Computed values

Na2La2Mn2AlO10 [No. 107] was studied in r2SCAN meta-GGA, where its average volume per atom equals 11.1 Å³/atom.